Simulation summary

Calculations on a neutral Te vacancy defect (VTe) in MnBa₂Te₃ in Pnma, #62 (μ_Te at the Te-rich limit) with r2SCAN+rVV10 yield an E_form of 3.95 eV.
Calculations on Al₃Co₄Si in Im-3m, #229 with DFT (r2SCAN) yield a largest atom-resolved magnetic moment of 0.72 μB, a magnetization of 0.00 T, an absolute value of the spin polarization at E_F of 0.00 % and a min(E_non-FM) − E_FM of -11 meV per magnetic atom.
With r2SCAN+rVV10, we obtain for Nd2BiN in P4/nmm a bulk modulus B_0 of 69 GPa.
With DFT (r2SCAN), we obtain for Sn₃PtBa in I4mm, #107 a ρ of 8.42 g/cc, an energy relative to the most stable decomposition products of -64 meV atom⁻¹, a cohesive energy of 4.23 eV per atom and a D(E_F) of 0.34 per eV per atom.
With r2SCAN+rVV10, we obtain for InCd₂CuS₄ in I-42m, #121 a volume of 22.9 Å³ per atom.
Calculations on Lu2CoAl4Si2 in I4/mmm with DFT (r2SCAN) yield a shear modulus of 77 GPa and a Young's modulus (Y) of 186 GPa.
With r2SCAN+rVV10, we obtain for AuGeTe in Pca2₁, #29 a net magnetization of 0.00 μB per atom.
With DFT (r2SCAN), we obtain for AlAg₂Sc in Fm-3m, #225 a shear modulus of 33 GPa and a Young's modulus (Y) of 90 GPa.